First-principles data

Crystal  Symmetry  Case  Functional  Remark  Result
nickel disilicide  -  {100}-microfaceted close-packed step (A step) on the (111) surface, fluorite structure, unreconstructed, one layer high  RPBE on rescaled PBEsol geometries  the same calculation in r2SCAN+rVV10 missed its lab check; not converged with the slab's thickness or the k-mesh  step energy per unit length relative to that of the close-packed B step (triangular microfacet), as a ratio 2.05
tungsten  Im-3m, cubic  step running along [01-1] that results from misorientation towards (111) on the (211) surface, unreconstructed, one layer high  LDA on rescaled PBEsol geometries  the same calculation in r2SCAN+rVV10 missed its lab check; not converged with the slab's thickness or the k-mesh; depends on the convention for the terraces' area, here their perpendicular projection  step energy anisotropy β(this step)/β(step ∥ [-111]) 1.30; formation energy per unit step length extrapolated to the non-interacting step limit from terrace widths between 6.4 and 14.6 Å 99.9 meV/Å